Calculated properties

| crystal | symmetry | functional | remark | result |
|---|---|---|---|---|
| AlAg2BSe4 | I-4 | DFT-PBEsol | - | shear modulus (VRH average) 17.70 GPa; Hill-averaged Young's modulus 49.07 GPa; elastic stiffness c11 95.88 GPa; elastic stiffness c12 62.90 GPa; elastic stiffness c13 61.74 GPa |
| Ag4Au4Pd | I4/mmm | PET-MAD-S 1.6 (machine-learned potential) | - | shear modulus (VRH average) 29.42 GPa; Hill-averaged Young's modulus 80.99 GPa; elastic stiffness c11 152.4 GPa; elastic stiffness c12 77.23 GPa; elastic stiffness c13 97.52 GPa; elastic stiffness c33 132.2 GPa |
| zircon-type scandium orthoarsenate | - | DFT-HSE06 | - | shear modulus (VRH average) 75.95 GPa; Hill-averaged Young's modulus 196.8 GPa; elastic stiffness c11 265.1 GPa; elastic stiffness c12 59.72 GPa; elastic stiffness c13 117.3 GPa; elastic stiffness c33 368.8 GPa |
| Co4Sc3LaGe2Si2 | I4mm | MACE-MPA-0 (machine-learned potential) | doubtful: it relaxed to a cell whose proportions differ from the given one's by over 8% | shear modulus (VRH average) 43.64 GPa; Hill-averaged Young's modulus 110.9 GPa; highest Γ-point phonon frequency of the simulation cell 356.1 cm^-1; enthalpy of mixing ΔH_mix from the P4mm end members La2Co2GeSi and Sc2Co2GeSi 33.67 meV atom⁻¹; ν_VRH 0.271; longitudinal sound velocity v_l (polycrystalline) 4.904 km/s |
| Ca2SiGeO6 | Fm-3m | DFT-r2SCAN | - | shear modulus (VRH average) 151.2 GPa; Hill-averaged Young's modulus 370.3 GPa; ν_VRH 0.225; longitudinal sound velocity v_l (polycrystalline) 9.493 km/s; shear sound speed (polycrystalline) 5.656 km/s; Debye temperature (elastic) 873.2 K |
| Ti2ZrHfC2N2 | C2/m | PET-OMat-S (machine-learned potential) | - | shear modulus (VRH average) 160.6 GPa; Hill-averaged Young's modulus 394.5 GPa; highest Γ-point phonon frequency of the simulation cell 684.1 cm^-1; enthalpy of mixing ΔH_mix from the R-3m end members HfTi3C2N2 and HfZr3C2N2 35.38 meV atom⁻¹; ν_VRH 0.228; longitudinal sound velocity v_l (polycrystalline) 7.677 km/s |
| Sn2Pd4Ca | I4/mcm | PET-OMat-S (machine-learned potential) | - | shear modulus (VRH average) 14.03 GPa; Hill-averaged Young's modulus 40.20 GPa; elastic stiffness c11 117.3 GPa; elastic stiffness c12 82.05 GPa; elastic stiffness c13 92.36 GPa; elastic stiffness c33 132.1 GPa |
| MnRu5 | P2/m | PET-OMat-S (machine-learned potential) | - | shear modulus (VRH average) 140.8 GPa; Hill-averaged Young's modulus 343.5 GPa; highest Γ-point phonon frequency of the simulation cell 231.6 cm^-1; ν_VRH 0.220; longitudinal sound velocity v_l (polycrystalline) 5.851 km/s; shear sound speed (polycrystalline) 3.507 km/s |
| InTlCl6 | C2 | r2SCAN+D3(BJ) | - | shear modulus (VRH average) 8.06 GPa; Hill-averaged Young's modulus 20.61 GPa; enthalpy of mixing ΔH_mix from the C2/m end members InCl3 and TlCl3 0.943 meV atom⁻¹; ν_VRH 0.279 |
| CuPt4 | R-3m | MEAM (force field) | - | shear modulus (VRH average) 60.75 GPa; Hill-averaged Young's modulus 168.2 GPa; elastic stiffness c11 356.6 GPa; elastic stiffness c12 214.2 GPa; elastic stiffness c13 192.6 GPa; elastic stiffness c33 295.9 GPa |
| Al3N2As | Cmc21 | DFT-PBEsol | - | shear modulus (VRH average) 73.64 GPa; Hill-averaged Young's modulus 188.7 GPa; highest Γ-point phonon frequency of the simulation cell 674.5 cm^-1; ν_VRH 0.281; longitudinal sound velocity v_l (polycrystalline) 7.996 km/s; shear sound speed (polycrystalline) 4.410 km/s |
| Ga4Si2SeS | I-4 | DFT-PBEsol | - | shear modulus (VRH average) 34.39 GPa; Hill-averaged Young's modulus 87.90 GPa; highest Γ-point phonon frequency of the simulation cell 408.9 cm^-1; enthalpy of mixing ΔH_mix from the I-42d end members Ga2SiS and Ga2SiSe 2.553 meV atom⁻¹; ν_VRH 0.278; longitudinal sound velocity v_l (polycrystalline) 5.214 km/s |